At the hybrid DFT (HSE06) level, a C dangling-bond centre (C adatom over second-layer C, three Si neighbours) near the SiO$_2$ interface of polar-face 4H-SiC (0.5 Å into the amorphous SiO2 from interface 1, the Si face, (0001), of 4H-SiC against SiO2, total charge +1, reaction: among the atoms of C-H + H on an anion, a step that breaks C-H and C-H and forms C-C, Si-C and H-H) (remark: one path at one site in one model; this method missed its lab check) shows a relative energy of the initial state, referenced to the neutral dangling bond, gas-phase H$_2$ and a 4H-SiC VBM hole of -4.53 eV and a reaction energy of the final state relative to neutral DB plus H$_2$(g) plus a hole at E$_{VBM}$ of 4H-SiC of -2.43 eV.